Computed values

At the r²SCAN+rVV10 level, the (100) surface of IrNi3B2 [C2/m] (11.3 Å film) shows a DOS within ~0.2 eV of EF of 0.479 states/eV per atom.